- bare TiN(100), O atom (in CHO2; bonded to C, and to Ti of the surface; one of 2 alike) of reacted HCOOH (split into CHO2 (on Ti) and H (on N)), coverage 0.86 per nm²: PBEsol ΔSCF on r²SCAN+rVV10 geometries (remark: not checked against measurements; other products may be lower) ΔEB(O 1s) relative to C-bonded O in HCOOH gas with the surface's pre-adsorption work function added -3.87 eV